SiO₂ (I4₁/amd); BKS (force field); energy relative to the rutile structure -39.58 meV/atom